Calculated properties

At the DFT (PBEsol) level, Y3C2 (Fddd) shows a bulk modulus of 82 GPa.
According to r²SCAN+rVV10, KAlTe2 (C2/c) has a bulk modulus of 23 GPa.
At the r2SCAN meta-GGA level, Li2HfWO6 (Pc) shows a bulk modulus of 97 GPa.
At the r²SCAN+rVV10 level, Ho2SnI2 (R-3m) shows a bulk modulus of 25 GPa.
At the r2SCAN meta-GGA level, Y3Zr2N4 (C2/m) shows a bulk modulus of 160 GPa.
At the r²SCAN+rVV10 level, holmium sesquiselenide (Fddd) shows a bulk modulus of 49 GPa.
According to r2SCAN meta-GGA, Hf5Zr2N2 (C2/m) has a bulk modulus of 142 GPa.
At the r²SCAN+rVV10 level, SnHPO3 (Cc) shows a bulk modulus of 22 GPa.
According to r²SCAN+U, Sr15Cu8Ir8VO48 (P1) has a bulk modulus of 118 GPa.
According to r2SCAN meta-GGA, HfMoAl (Imma) has a bulk modulus of 163 GPa.
According to r²SCAN+rVV10, Y2NiBi4 (P-4m2) has a bulk modulus of 69 GPa.
According to r2SCAN meta-GGA, ScNi6Zn6 (Immm) has a bulk modulus of 145 GPa.